* Ti2CoSi2 (100) surface [P4/mbm], film thickness 5.9 Å: HSEsol theoretical bandgap 0.00 eV
* Mo3S5Te [Cm], sheet, 1-layer-thick film: vdW-DF (remark: doubtful) ionisation energy 5.29 eV